monoclinic SrMn3(P2O7)2 [No. 14]
functional: r²SCAN+U
elastic shear modulus: 44 GPa
E-modulus: 112 GPa

SrLaNiTaO6 [Pc]
functional: r²SCAN+U
bulk modulus: 160 GPa

Ba2YInO3 [P4/nmm]
functional: r²SCAN
heat of formation: -2.61 eV/atom

rhombohedral strontium orthoborate (Sr3(BO3)2) [No. 167]
functional: r²SCAN+U, at the excited state's structure
Ce³⁺ 5d level depth below the CBM: 1.17 eV